Calculated properties

* RuAsSe in P21, Cl on Se's site, site 2a at 0.35 0.88 0.88: r2SCAN with HSE06 band edges (remark: further charges may be stable) transition level ε(+/0) measured from the VBM 1.37 eV, transition level ε(+/0) measured down from the CBM 0.32 eV